Calculated properties

binary-encounter-Bethe (BEB) theory on G0W0 levels//ωB97X-D3(BJ) run on gaseous TaBr, name: tantalum monobromide (remark: not checked against measurements; a ground state's spin is unsure) finished: 8 eV total electron ionisation (EI) cross-section = 0.278 Å², 10 eV total electron ionisation (EI) cross-section = 1.46 Å², 12 eV total electron ionisation (EI) cross-section = 2.69 Å², 15 eV total electron ionisation (EI) cross-section = 4.91 Å², 20 eV total electron ionisation (EI) cross-section = 7.57 Å², 30 eV total electron ionisation (EI) cross-section = 10.2 Å²
r2SCAN run on a-In-Ga-O (cation ratio In:Ga = 1:2), O atom (bonded to 2 In and 1 Ga; 2.87 Å from the defect) at an O vacancy with two H 3.5 and 4.1 Å away (charge 0; as two H on metals; the missing O was bonded to 1 In and 2 Ga; the metals nearest to the vacant site are Ga at 2.0 Å, In at 2.0 Å, Ga at 2.3 Å, In at 3.0 Å and In at 3.5 Å) (remark: not checked against measurements; a learned potential made the glass; with the core hole its sign may differ) finished: initial-state O 1s core-level binding energy shift relative to the O average in the defect-free film = -0.57 eV, ΔEB(O 1s, initial state) with respect to the same site in the defect-free cell = -0.04 eV
r2SCAN run on amorphous In-Ga-Zn-O (In:Ga:Zn = 1:4:1), O atom (bonded to 2 Ga and 1 Zn; 3.44 Å from the defect) at interstitial H (charge +1; as a hydroxyl; nearest metals Ga at 2.3 Å, Zn at 2.3 Å, Ga at 2.4 Å, Ga at 2.5 Å and In at 2.8 Å) (remark: such values missed their lab check; a learned potential made the glass) finished: ¹⁷O quadrupolar coupling constant C_Q = 6.23 MHz, asymmetry parameter η of the electric field gradient tensor = 0.36
DLPNO-CCSD(T)/CBS//B3LYP-D4 plus ωB97M-V/SMD solvation with no outer waters run on [SiO2(OH)2]²⁻ + C9H7NO ⇌ [SiO2(C9H6NO)(OH)]²⁻ + H2O in water, ligand, in any protonation state: 8-hydroxyquinolinate (remark: not checked against measurements, and ωB97M-V/SMD's mean absolute error on binding constants is 9.3 log units) finished: logarithm of the equilibrium constant (log_10 K) at 25 °C = -2.4
PBEsol run on pristine Ru(0001) slab, band of the Ru-F stretch of F bonded to Mo and Ru (mixed with the antisymmetric Mo-F stretch of F bonded to Mo and Ru; 3 modes per cell) at the reacting site after the step MoF6 → MoF5* + F*, cell area 1.0 nm² (remark: not checked against measurements; the product may have lower forms) finished: integrated IR absorption intensity per cell, polarised along the surface normal = 8.2 km/mol
transition-state theory with Eckart tunneling on r2SCAN-D4//ωB97X-D3(BJ) run on gas-phase formation of GaH2F and HF from GaHF2 and H2 by protonolysis (remark: the same calculation in ωB97M-V missed its lab check on rates) finished: log10(k∞/cm³ molecule⁻¹ s⁻¹) at 100 °C = -24.5, log10(k∞/cm³ molecule⁻¹ s⁻¹) at 200 °C = -21.8, log10(k∞/cm³ molecule⁻¹ s⁻¹) at 300 °C = -20.0, log10(k∞/cm³ molecule⁻¹ s⁻¹) at 400 °C = -18.7
ωB97M-V//ωB97X-D3(BJ) run on gaseous PtCl2(tmeda), name: dichloro(tetramethylethylenediamine)platinum finished: Pt 5d contribution to the orbital from which the electron is removed in vertical ionisation = 56 %, Cl 3p contribution to the orbital from which the electron is removed in vertical ionisation = 42 %, RMS radius of the orbital vacated by vertical ionization = 1.8 angstrom
r2SCAN+rVV10 run on bare Al(111), surface Al atom (bonded to 5 Al, and to C and Zn of the adsorbate; 0.6 Å above the adsorbate-free surface's top heavy atom) beside the adsorbed product of the step ZnEt* → Zn* + Et* (earlier: ZnEt2 dissociates at its bond to Et), coverage 0.91 per nm² (remark: the product may have lower forms) finished: shortest Al–Al bond length = 2.75 angstrom, maximum Al–Al bond length = 2.93 angstrom, Al–C(ads) bond length = 2.01 angstrom, Al–Zn(ads) bond length = 2.65 angstrom
a mean-field microkinetic model on RPBE//rev-vdW-DF2 (worse than guessing on published processes) run on thermal ALD of Rh on Rh(111) from Rh(acac)(cod), then chd, doses: 10 Pa for 2 s then 100 Pa for 10 s, with 5 s purges, acac: acetylacetonate, chd: 1,3-cyclohexadiene, cod: 1,5-cyclooctadiene (remark: this model missed its lab check; the model has no sink for the precursor's carbon, so any that stays limits growth; no growth of Rh, with solid C favoured; that may be false, as this functional puts deposition too far uphill) finished: net Rh growth per cycle at 400 °C = 0.00 atoms/nm²
binary-encounter-Bethe (BEB) theory on G0W0 levels//ωB97X-D3(BJ) run on gaseous As(NH2), name: amidoarsenic (remark: not checked against measurements; a ground state's spin is unsure) finished: 50 eV total electron ionisation (EI) cross-section = 7.10 Å², 70 eV total electron ionisation (EI) cross-section = 7.17 Å², 100 eV total electron ionisation (EI) cross-section = 6.72 Å², 200 eV total electron ionisation (EI) cross-section = 5.07 Å², 500 eV total electron ionisation (EI) cross-section = 2.86 Å², 1000 eV total electron ionisation (EI) cross-section = 1.71 Å²
optB88-vdW//rev-vdW-DF2 run on reaction Ru(acac)2(CO)2* → Ru(CH3C(O)CC(CH3)O)(acac)(CO)2* + H* on Al-terminated RuAl(100) precovered with 14.9 Al per nm², 1.61 nm² cell, acac: acetylacetonate (remark: the same calculation in rev-vdW-DF2 missed its lab check on clean surfaces' barriers; the layer is metastable; the clean surface was searched harder than the layer; it binds differently on the clean surface) finished: coverage-induced shift of the transition-state energy from its clean-surface value, both relative to the gas phase = 3.24 eV
HSE06 on r2SCAN geometries run on a-InGaZnO4 cooled at a rate of 270 × 10¹² K/s, In atom (neighbours O at 2.10, 2.14, 2.19 and 2.40 Å; nearest metal Ga at 2.94 Å; 3.43 Å from the defect) with the most spin in its sphere at an O vacancy holding one H (charge 0; as H on metal; the missing O was bonded to 2 In and 1 Zn; nearest metals In at 2.0 Å, Zn at 2.1 Å, In at 2.6 Å, Ga at 3.2 Å and Ga at 3.3 Å) (remark: a learned potential made the glass; it may ionize in a larger cell; this form is never the stable one in HSE06) finished: site-projected s spin magnetisation (PAW sphere) = 0.236 electrons, p contribution to the atom's net spin in its projector augmented-wave (PAW) sphere = 0.067 electrons, d-orbital spin population in the atom's PAW sphere = 0.005 electrons
harmonic transition-state theory on rev-vdW-DF2 run on the reaction Ti(N(CH3)2)4* → Ti(N(CH3)2)3* + N(CH3)2* on Si-terminated C54-TiSi2(111) precovered with 13.2 H per nm², 1.82 nm² cell (remark: this method missed its lab check on clean surfaces' barriers; the surface itself rearranges; the layer rearranges into a lower form than its reference; the layer has a lower arrangement that the search missed; counts from the reactant's rearranged layer; the top may be too high, as its layer is in a higher form than the reactant's; the search may have missed a lower arrangement of the layer; may include a further rebuilding of the surface; may be too fast, as any rise to the separated fragments isn't counted) finished: log₁₀ of the forward rate constant kf (s⁻¹) at 200 °C = -4.1, log₁₀ of the forward rate constant kf (s⁻¹) at 300 °C = -1.7, log₁₀ of the forward rate constant kf (s⁻¹) at 400 °C = 0.1
optB86b-vdW run on a bilayer of boron phosphide on WSSe (S-W-Se from the bottom) sliding from AbA Bc to AbA Ca stacking, sites lettered from the bottom, anions in capitals, strained to a common lattice (remark: not checked against measurements; sensitive to the choice of valence shells) finished: interlayer binding energy (in AbA Bc stacking) = 25.25 meV/Å²
r2SCAN+rVV10 run on Si(111) surface with each topmost Si atom bonded to one H atom, etch step H2O2(g) → H2O (near the surface, with no covalent bond to it) + O (on a further Si), with the surface's Si-Si parted, and Si-H formed (the first reaction of H2O2 near the Si-Si back bond of (*Si)3Si(OH)), 1.15 nm² surface cell (remark: this method missed its lab check on barriers; another bond may react more easily) finished: intrinsic activation barrier (referenced to the adsorbed reactants) = 0.79 eV, transition-state energy relative to the separated reactants = 0.33 eV, reverse barrier = 3.62 eV
binary-encounter-Bethe (BEB) theory on G0W0 levels//ωB97X-D3(BJ) run on gaseous OsBr3, name: osmium tribromide (remark: not checked against measurements) finished: maximum total electron-impact ionization cross section = 18.8 Å², energy of the electron-impact ionisation cross-section maximum = 63 eV
ωB97M-V/SMD//B3LYP-D4 run on H2PO4⁻ pathway for Si–N cleavage of the SiO_xN_y model cluster Si(OSiH3)3-NHSiH3 in water, 3 extra explicit H2O, [etchant] = 1 M, associative pathway (remark: this method missed its lab check) finished: electronic energy ΔE of the prereaction complex referenced to the free reactants = -33.4 kJ/mol, Eel(TS1, Si-O formation) − Eel(separated reactants) = -33.9 kJ/mol, electronic energy of intermediate 1 (adduct) referenced to the infinitely separated reactants = -46.9 kJ/mol, ΔE(TS2, 2 H transfers) relative to separated reactants = -9.2 kJ/mol, electronic energy of the second intermediate (adduct) relative to the isolated reactants = -67.0 kJ/mol, ΔEel of the Si–N bond-breaking transition state TS3 vs. separated reactants = -50.6 kJ/mol
r2SCAN on r2SCAN+rVV10 geometries run on clean β-Ga2O3(010) surface, surface O atom (bonded to 2 Ga, and to Ga of the adsorbate; 0.4 Å above the adsorbate-free surface's top heavy atom) beside reacted GaEt3 (split into C4H10Ga (on O) and C2H5 (on Ga)), adsorption density 0.73 nm⁻² (remark: the surface is metastable, as it has a lower form; other products may be lower) finished: Bader charge on O in the ground state = -1.28 e, Bader charge on core-ionised O, counting the hole's positive charge = -0.78 e
r2SCAN ΔSCF on r2SCAN+rVV10 geometries run on pristine cobalt (0001) substrate, N atom (bonded to H, C and N) of intact adsorbed 1,2,4-triazole, adsorption density 1.19 nm⁻² (remark: not checked against measurements) finished: core-level N 1s binding-energy shift (relative to N bonded to H, C and N in gaseous triazole, after adding the adsorbate-free surface's work function) = -1.50 eV, initial-state part of the N 1s shift (relative to N bonded to H, C and N in gaseous triazole, after adding the adsorbate-free surface's work function) = 1.34 eV, final-state (screening) part of the N 1s shift (relative to N bonded to H, C and N in gaseous triazole, after adding the adsorbate-free surface's work function) = -2.84 eV
rev-vdW-DF2 run on bare hexagonal La2O3(0001), band of the antisymmetric C-H stretch of CH3 bonded to N (the lower in wavenumber of 2 such; one mode per cell) at the reacting site after the step SiMe3(NMe2) → SiMe3* + NMe2*, cell area 1.2 nm² (remark: such values missed their lab check in r2SCAN+rVV10; the product may have lower forms) finished: harmonic vibrational frequency = 2868 cm-1
HSE06 run on platinum adatom on a single layer of GaSe in vacuum, with no substrate (remark: the same atoms are lower as another defect; not checked against measurements) finished: binding energy of the free neutral atom to the sheet (positive if bound) = 3.22 eV
r2SCAN + T-matrix and Boltzmann transport run on GaSb, Na replacing Ga, 1×10²⁰ cm⁻³ defects in the -2 charge state, Na displaced on relaxation into an interstitial–vacancy-like pair, without phonon–carrier scattering (remark: this method missed its lab check on dopants that give free carriers; the defect's scattering is probably a little low) finished: loss of lattice thermal conductivity (LTC) at 300 K = 68 %, additional thermal resistivity at 300 K = 59 m K/kW
PBEsol run on hydroxylated (0001) surface of α-Al2O3 at a bridging OH coverage of 15.3 nm⁻², band of the Al-O stretch of OH bonded to two Al and Ru (2 modes per cell) at the reacting site after the step Ru(dmbd)(CO)3 → Ru(dmbd)(CO)2* + CO (dmbd = 2,3-dimethylbutadiene), cell area 1.4 nm² (remark: not checked against measurements; the product may have lower forms) finished: integrated IR absorption intensity per cell, polarised along the surface normal = 83 km/mol
r2SCAN+rVV10 run on (10-10) surface of AlN with one OH bonded to each outermost aluminum atom and one H to each outermost nitrogen atom, etch step *Al + *NH2 + HCl(g) → *Al-Cl + NH3(g) (HCl turning NH2 into NH3; once the site has reacted with 1 HCl), 0.93 nm² surface cell (remark: not checked against measurements; other bonds change too; the surface is metastable, as it has a lower form) finished: energy of the separated products relative to the separated reactants for the best site found = -0.21 eV